Computed values

Crystal  Space group  Functional  Result
Y$_4$ScAg  P4/mmm  r2SCAN  occupation n_4d per Y atom 2.1; Y 4d-band center vs. E$_F$ (occupied states) -1.03 eV; occupation n_3d per Sc atom 1.7; Sc 3d-band center vs. E$_F$ (occupied states) -0.79 eV; occupation n_4d per Ag atom 9.7; Ag 4d-band center vs. E$_F$ (occupied states) -5.17 eV
ABW-type CsAlSiO$_4$  -  r2SCAN  average partial charge on cesium by Bader partitioning 0.89 e; average partial charge on aluminum by Bader partitioning 2.58 e; average partial charge on silicon by Bader partitioning 3.34 e; average partial charge on oxygen by Bader partitioning -1.70 e